low-density amorphous InGaZnO4 (4.75 g/cm³), In atom (bonded to 5 O at 2.04 to 2.61 Å), defect-free, quenched sample 4 by LAK on r2SCAN geometries (remark: such values missed their lab check, which had only other elements; a learned potential made the glass) -> quadrupole coupling C_Q of ¹¹⁵In -223 MHz